Computed values

crystal & symmetry & functional & formation energy from the elements [eV/atom] \\
\hline
KBaOsO4 & I4mm & r2SCAN & -1.93 \\
Sr2Cd3I10 & P-3m1, no. 164 & HSE06+D3 & -1.14 \\
AgScSe2 & R-3m, no. 166 & r2SCAN+rVV10 & -1.24 \\
CoReCl6 & P312, no. 149 & r2SCAN+U+rVV10 & -0.93 \\
N3S4Br & P21/m & r2SCAN+D4 & 0.40 \\
double perovskite barium erbium niobate & - & r2SCAN & -3.43 \\
Zr3Cu2Zn4 & I4_1/amd, no. 141 & r2SCAN & -0.30 \\
LiCaVO4 & P1, no. 1 & r2SCAN & -2.87 \\